DFT results

We ran r2SCAN+U on A-site-ordered perovskite LaCu$_{3}$Cr$_{4}$O$_{12}$ and found that its modulus of elasticity is 313 GPa.
When Cu2ZnSiTe2Se2 (C2) is calculated with DFT (r2SCAN), the modulus of elasticity is 75 GPa.